Simulation summary

orthorhombic barium hafnium oxide Ba₂HfO₄ in Pbam by SevenNet-l3i5 (machine-learned potential) (remark: without LO-TO splitting) → highest-frequency Γ mode without LO–TO splitting 603 cm⁻¹
CsSbSTe in R3m by SevenNet-l3i5 (machine-learned potential) (remark: without LO-TO splitting) → highest-frequency Γ mode without LO–TO splitting 193 cm⁻¹
rhombohedral indium gallium aluminum arsenide In₂Ga₃Al₂As₇ in R3m by PBEsol (remark: without LO-TO splitting) → highest-frequency Γ mode without LO–TO splitting 366 cm⁻¹
CoGeN2 in P63/mmc by PBEsol (remark: without LO-TO splitting) → highest-frequency Γ mode without LO–TO splitting 704 cm⁻¹
tetragonal ordered Hf₀.₅Zr₁.₅Pd in P4mm by HSE06 (remark: without LO-TO splitting) → highest-frequency Γ mode without LO–TO splitting 224 cm⁻¹
monoclinic As2Se3 in P21/c, -2% uniaxial strain along [001] by HSE06+D3(BJ) (remark: without LO-TO splitting) → highest-frequency Γ mode without LO–TO splitting 295 cm⁻¹
hexagonal Nb-Rh compound NbRh₂ in P6₃/mmc by HSE06 (remark: without LO-TO splitting) → highest-frequency Γ mode without LO–TO splitting 226 cm⁻¹
rhombohedral Pb₃CdSe₂Te₂ in R3m by HSE06 (remark: without LO-TO splitting) → highest-frequency Γ mode without LO–TO splitting 145 cm⁻¹
LiCa2AgBr6 in R3, +3% uniaxial strain along [1-100] by r2SCAN (remark: without LO-TO splitting) → highest-frequency Γ mode without LO–TO splitting 226 cm⁻¹
tetragonal W-Pd compound WPd₃ in I4/mmm by rev-vdW-DF2 (remark: without LO-TO splitting) → highest-frequency Γ mode without LO–TO splitting 227 cm⁻¹
rhombohedral HgPb₃S₃Se in R3m by PBEsol (remark: without LO-TO splitting) → highest-frequency Γ mode without LO–TO splitting 224 cm⁻¹
trigonal GaAl₂P₂As in P3m1, at 1.5 GPa by r2SCAN (remark: without LO-TO splitting) → highest-frequency Γ mode without LO–TO splitting 450 cm⁻¹